Calculated properties

- Al5Cu2Ru3 (P2/m, monoclinic): DFT-r2SCAN average Cu-site bond length (14 nearest neighbors) 2.755 Å